DFT results

atomic Si adsorbed on Si-terminated tetragonal WSi2(112) precovered with 14.5 O per nm², 1.24 nm² of surface per periodic cell; rev-vdW-DF2 (remark: the surface itself rearranges; the layer rearranges into a lower form than its reference; may include a further rebuilding of the surface); total net Bader charge summed over the adsorbate atoms -0.21 e; adsorption-induced work function shift Δφ -0.27 eV; highest-frequency harmonic mode of the adsorbate 449 cm-1
HfZrO4 (Pc), Sb on Hf's site, net spin 0 μB at charge +1 and 1 μB at charge 0; HISS (remark: one charge is never the lowest (negative U); such values missed their lab check); lattice relaxation energy in charge state +1, starting from the relaxed structure of charge state 0 1.75 eV; Huang–Rhys S of the final charge state +1 after a vertical transition at the geometry of charge state 0 38; ħω_eff, charge state q = +1, along the +1/0 configuration coordinate 42 meV; lattice relaxation energy in charge state 0, starting from the relaxed structure of charge state +1 1.76 eV; Huang–Rhys S of the final charge state 0 after a vertical transition at the geometry of charge state +1 45; ħω_eff, charge state q = 0, along the +1/0 configuration coordinate 36 meV
diamond cubic elemental silicon (Fd-3m), B(Si)-Ni(i) complex, charge 0, spin 1/2, about Cs symmetry, nucleus: Si with 1 B at 2.17 Å, 3 Si at 2.38 to 2.42 Å and 1 Ni at 2.54 Å, 2.54 Å from the atom with the most spin; HSE06 (remark: the isotropic part lacks core polarization); ²⁹Si HFC A_xx (principal value of smallest magnitude) -20.0 MHz; median-magnitude eigenvalue of A(²⁹Si) -21.9 MHz; largest-magnitude principal component of A(²⁹Si) -29.7 MHz
amorphous phase of In-Ga-Zn-O with 4:1:1 cation stoichiometry, Ga atom (bonded to 4 O; to 5 O without the defect; 2.17 Å from the defect) at an O vacancy (charge +2; the missing O was bonded to 2 In and 1 Ga; nearest metals Ga at 2.2 Å, In at 2.3 Å, In at 2.4 Å, Zn at 3.0 Å and In at 3.0 Å); r2SCAN (remark: such values missed their lab check; a learned potential made the glass; includes a lasting rearrangement of the glass); ⁷¹Ga NMR quadrupolar coupling parameter C_Q -12.1 MHz; asymmetry parameter of the nuclear quadrupole interaction 0.86
hydroxylated monoclinic HfO2(-111), with 2.3 terminal OH and 2.3 bridging OH per nm², reaction O-H* + O-GaMe2* → (O)2GaMe* + CH4 (later ligand exchange; following O-H* + GaMe3 → O-GaMe2* + CH4; the grafted Ga is bonded to one O and one OH of the surface), calculated in a cell of 1.31 square nanometers; rev-vdW-DF2//r2SCAN+rVV10 (remark: not checked against measurements); energy of reaction including desorption of the gaseous product 0.47 eV; E_adsorbed products − E_reactants, before desorption 0.27 eV; desorption energy of the gas-phase product 0.21 eV
monolayer boron phosphide on a polar monolayer of α-In2Se3-type Ga2S3, 2×2 on √3×√3 cells, rotated by 30°, the polar layer strained to fit, as the polar layer's dipole switches from away from boron phosphide to toward it; optB86b-vdW (remark: not checked against measurements; rough, as the gap is nearly or fully closed); (E_final − E_initial)/A 0.95 meV/Å^2; change in electrostatic potential discontinuity (vacuum above the slab minus vacuum below it) 2.462 V; change in the mean electrostatic potential at boron phosphide's atoms relative to the polar layer's 1.110 V
wurtzite aluminium nitride (P6_3mc), Be(Al)-H(i) complex, spin magnetic moments of 1 and 0 μB in charge states -1 and -2, respectively; DD-r2SCAN (remark: one charge is never the lowest (negative U); the pair isn't bound at some charges; such barriers missed their lab check, and real ones can be far lower); ΔE_b for electron capture, q = -1 (classical, from potential energy curves along the configuration coordinate) 0.30 eV; Marcus barrier for electron capture in charge state -1 0.47 eV; Marcus activation energy for hole capture by the defect in charge state -2 0.59 eV
4H-carborundum (P6_3mc), Sc(Si)-V(C) complex, 4H polytype, charge -2, spin 1/2, on the hexagonal site of C and the quasi-cubic site of Si, about Cs symmetry, nucleus: Si with 3 C at 1.90 to 1.95 Å, 2.73 Å from the atom with the most spin, mean of 2 alike; r2SCAN on HSE06 geometries (remark: the isotropic part lacks core polarization); isotropic hyperfine interaction with the ²⁹Si nucleus -285 MHz; anisotropic ²⁹Si hyperfine constant b (A∥ = a + 2b) -26.0 MHz